formula & system & functional & remark & participation of the named motion in the band [%] \\
\hline
α-cristobalite SiO2(101) with 4.9 single silanols per nm² & band of the rock of CH3 bonded to Si (mixed with the symmetric Si-C stretch of CH3 bonded to Si; Si-O stretch of O bonded to C and Si; the 2nd highest in wavenumber of 3 such; 2 modes per cell) at the reacting site after the step O-H* + SiMe3(OMe) → O-SiMe2(OMe)* + CH4, 1.6 nm² cell & r2SCAN+rVV10 & the product may have lower forms & 47 \\